r²SCAN+rVV10 predicts that triclinic MnHfVO<sub>8</sub> (P-1, #2) has a density of 3.91 g/cm³ and a cohesive energy of 5.72 eV/atom.